Simulation summary

When the (001) orthorhombic CoPW surface (space group Pnma) (10.0 Å slab) is calculated with PBE, the computed band gap E_g is 0.00 eV.

When the (10-10) hexagonal Mg5Pb surface (space group P-62m) (14.5 Å slab) is calculated with PBEsol (remark: doubtful), the average DOS within approximately ±0.2 eV of the Fermi level is 0.510 states/eV per atom.

When the point defect Si_Ga (site 1 of 3) in trigonal Ga3N4Y (space group P3m1) (substituted fraction x = 1/12) is calculated with PBEsol, the a-axis lattice constant is 3.303 Å, the c-axis lattice parameter is 10.83 Å, the average bond length at the dopant site (4 nearest neighbors) is 1.803 Å and the ΔV/V (per-atom volumes) is -0.533 %.

When the point defect Sb_Mg in tetragonal MgTe (space group I4/mmm) (6.25% Sb doping, +1.5% biaxial strain in the (001) plane) is calculated with PBEsol, the a-axis lattice constant is 4.239 Å, the c-axis lattice parameter is 5.895 Å, the average bond length at the dopant site (6 nearest neighbors) is 3.019 Å and the ΔV/V (per-atom volumes) is 0.565 %.

When orthorhombic AuIrNi2 (space group Pmmm) is calculated with PET-OMat-S (machine-learned potential), the G_Hill is 77.26 GPa, the VRH Young's modulus is 204.4 GPa, the isotropic Poisson ratio (VRH) is 0.323, the aggregate compressional wave velocity V_P is 4.361 km s⁻¹, the transverse elastic wave velocity in the polycrystal is 2.230 km s⁻¹ and the θ_D from elastic constants is 312.1 K.

When the (11-20) hexagonal Ag2O surface (space group P-3m1) (6.2 Å slab) is calculated with PBEsol, the surface energy γ is 1.06 J/m2.

When the (001) pyrite-type O2Sn surface (space group Pa-3) (5.2 Å slab) is calculated with PBEsol, the surface energy γ is 1.47 J/m2.

We ran optB86b-vdW on the (11-20) trigonal C2SiW surface (space group P3m1) (9.3 Å slab) and found that its work function Φ is 4.76 eV.

We ran r2SCAN on the (11-20) hexagonal As3GaTi2 surface (space group P-6m2) (3.6 Å slab) and found that its average DOS within approximately ±0.2 eV of the Fermi level is 0.962 states/eV per atom.

When the point defect H_i^0 in trigonal GeSi11 (space group P3m1) (silicon-rich, 48 atoms/cell) is calculated with PET-OMat-S (machine-learned potential), the formation energy E_f is 1.41 eV.

When cubic CaCl2 (space group Fm-3m) is calculated with PBE+D3(BJ), the computed largest energy gap near the Fermi level is 4.851 eV and the computed HOMO-LUMO gap is 4.851 eV. In the lab, CaCl2 (Pnnm) shows a band gap of 10.5 eV (single crystal, XPS and quantum yield).

When the point defect Va_S^0 (site 3 of 4) in rhombohedral ordered W0.5Mo0.5S2 (space group R3m) (24-atom host supercell, chemical potentials taken from the elemental phases) is calculated with PBE+D3(BJ), the formation energy E_f is 3.49 eV.

We ran PBEsol on the (110) tetragonal C2TaZr surface (space group P4/mmm) (6.9 Å slab) and found that its average DOS within approximately ±0.2 eV of the Fermi level is 0.280 states/eV per atom.

We ran PBEsol on a (001) slab of CaSi (~8 Å thick, outermost Ca replaced by La) and found that its average DOS within approximately ±0.2 eV of the Fermi level is 0.464 states/eV per atom.

When Nb2SiN (space group P4/mmm) is calculated with r2SCAN, the a-axis lattice constant is 3.379 Å, the c-axis lattice parameter is 4.867 Å, the ρ is 6.812 g cm⁻³, the mean nearest-neighbour distance is 2.389 Å and the mean bond length at the Si site for 6-fold coordination is 2.404 Å.

When orthorhombic CaCuZn4 (space group Cmmm) is calculated with PBEsol (remark: doubtful), the formation energy referenced to the P6/mmm phases of CaCu5 and CaZn5 is -23.52 meV/atom.

When triclinic GeN4O2Si2Zr (space group P1) is calculated with PBE0@PBE, the computed band gap E_g is 5.83 eV.

We ran r2SCAN on monoclinic NbS7SeVW2 (space group Pm) (remark: doubtful: it includes the strain energy of another functional's geometry) and found that its formation energy referenced to the Pm phases of Nb2W2S7Se and V2W2S7Se is 10.04 meV/atom.

We ran PBEsol on the (11-20) rhombohedral AlCu surface (space group R-3m) (9.6 Å slab) and found that its surface energy γ is 1.31 J/m2.

We ran PBEsol on the (10-10) surface of MnNbAs2 (space group P-3m1) (9.3 Å film) (remark: doubtful: it includes the strain energy of another functional's geometry) and found that its surface energy γ is 1.35 J/m2.

We ran HSE06 on the (110) rock-salt MgO surface (9.0 Å slab) and found that its EA is 2.14 eV. Measurements on MgO (Fm-3m) find an electron affinity of 1 eV.

When hexagonal S3Sb2Y4 (space group P-6m2) is calculated with PBEsol, the ω_max(Γ) of the simulation cell is 340.5 cm-1.

When the (001) monoclinic GeSiTi surface (space group C2/c) (8.6 Å slab) is calculated with r2SCAN (remark: doubtful: it includes the strain energy of another functional's geometry), the surface energy γ is 1.79 J/m2.

When monoclinic ordered In0.5Ga0.5Se (space group Cm) is calculated with PBE+D3(BJ), the mean atomic volume is 24.6 Å3/atom.